Computed values

| compound | space group | functional | largest principal refractive index in the long-wavelength limit | effective single-oscillator energy [eV] |
|---|---|---|---|---|
| ordered Ga0.5Al0.5BO3 | R-3 | r²SCAN with the gap of HSE06, with independent particles | 1.78 | 13.7 |
| LiAlP2S6 | P-31c | r²SCAN with the gap of HSE06, with independent particles | 2.54 | 6.7 |
| SnGeSiO6 | P312 | r²SCAN with the gap of HSE06, with independent particles | 1.89 | 11.5 |
| BaLaLuTiO6 | Pc | r²SCAN with the gap of HSE06, with independent particles | 2.12 | 8.9 |
| BiB3O6 | Pna21 | r²SCAN with the gap of HSE06, with independent particles | 2.02 | 9.5 |
| ZnBeSi2N4 | Pc | r²SCAN with the gap of HSE06, with independent particles | 2.08 | 10.7 |
| MgAl2Se4 | R-3m | r²SCAN with the gap of HSE06, with independent particles | 2.43 | 6.4 |
| ordered Hf0.5Ti0.5O2 | I4_1/a | r²SCAN with the gap of HSE06, with independent particles | 2.25 | 8.8 |
| orthorhombic ZnSiN2 | Pna2_1 | r²SCAN with the gap of HSE06, with independent particles | 2.11 | 9.9 |
| B22P3S4 | P-3m1 | r²SCAN with the gap of HSE06, with independent particles | 2.68 | 5.2 |
| MgAl2Si3O10 | P-1 | r²SCAN with the gap of HSE06, with independent particles | 1.68 | 15.0 |
| CaGeN2 | I-42d | r²SCAN with the gap of HSE06, with independent particles | 2.24 | 8.2 |
| NaSiB6 | Cmcm | r²SCAN+rVV10 with the gap of HSE06, with independent particles | 2.74 | 6.6 |
| LiInS2 | I4_1/amd | r²SCAN with the gap of HSE06, with independent particles | 2.56 | 5.8 |
| NaGeB6 | Cmce | r²SCAN with the gap of HSE06, with independent particles | 2.75 | 6.6 |
| Li2Te | P63/mmc | r²SCAN with the gap of HSE06, with independent particles | 2.31 | 6.1 |
| rhombohedral BaTiO3 | R3m | r²SCAN with the gap of HSE06, with independent particles | 2.23 | 7.6 |
| Mg3Be12Al2N12 | P-31m | r²SCAN with the gap of HSE06, with independent particles | 2.11 | 10.6 |
| orthorhombic CaTiO3 | - | r²SCAN with the gap of HSE06, with independent particles | 2.23 | 7.1 |
| Be3SiS5 | C2221 | r²SCAN+rVV10 with the gap of HSE06, with independent particles | 2.30 | 7.9 |
| LiB6C | Amm2 | r²SCAN with the gap of HSE06, with independent particles | 2.82 | 5.7 |
| Mg2CdTe3 | Imm2 | r²SCAN+rVV10 with the gap of HSE06, with independent particles | 2.40 | 5.3 |
| orthorhombic MgSiN2 | - | r²SCAN with the gap of HSE06, with independent particles | 1.98 | 10.3 |
| Be2Ga6Sn3B2O20 | P-1 | r²SCAN with the gap of HSE06, with independent particles | 1.86 | 11.2 |
| BaCdS2 | R-3m | r²SCAN with the gap of HSE06, with independent particles | 2.44 | 6.2 |
| Be5Ge2N6 | C222 | r²SCAN with the gap of HSE06, with independent particles | 2.13 | 10.2 |
| MgBe7Te8 | F-43m | r²SCAN+rVV10 with the gap of HSE06, with independent particles | 2.57 | 6.1 |
| ordered Hg0.25Cd0.75Te | P-43m | r²SCAN+rVV10 with the gap of HSE06, with independent particles | 2.86 | 3.4 |
| ordered Ga0.75Al0.25Sb | P-43m | r²SCAN+rVV10 with the gap of HSE06, with independent particles | 3.55 | 3.2 |
| huttonite (ThSiO4) | - | r²SCAN with the gap of HSE06, with independent particles | 1.86 | 12.3 |
| B2PS | P-3m1 | r²SCAN with the gap of HSE06, with independent particles | 2.71 | 6.6 |
| CuBe4N3 | R-3m | r²SCAN+rVV10 with the gap of HSE06, with independent particles | 2.56 | 4.5 |